r2SCAN+D4 gives SeOBr₂ (selenium oxybromide) (space group P2₁2₁2₁) a net moment of 0.00 μB per atom.
r2SCAN+rVV10 gives Cr1 Rb1 Te2 (space group R3m) (remark: the magnetic order is undecided) a net moment of 0.75 μB per atom.
r2SCAN+U predicts that Na3 O7 W2 (space group I4/mmm) has a net moment of 0.04 μB per atom.
r²SCAN predicts that Li1 Na1 O6 Ru2 (space group R3̄) has a net moment of 0.00 μB per atom.